At the r²SCAN with a full core hole level, an O atom (neighbours Ga at 1.80 Å (which has 4 O), Ga at 1.94 Å (4 O), In at 2.11 Å (5 O)) in amorphous InGaZnO4 (cooled at 270 K/ps) (defect-free, quenched sample 6, rearranged to a lower form, 1 eV broadening, energy scale calibrated to ZnO's measured peak) (remark: such values missed their lab check; a learned potential made the glass) shows an onset of the O K-edge absorption (where the cross-section reaches 0.25 Mb) of 532.30 eV, a centroid of the O K-edge absorption (over 528 to 548 eV) of 538.78 eV, a peak energy of the O K-edge absorption (1st of 3 peaks) of 535.2 eV, a peak energy of the O K-edge absorption (2nd of 3 peaks) of 539.3 eV and a peak energy of the O K-edge absorption (3rd of 3 peaks) of 544.9 eV.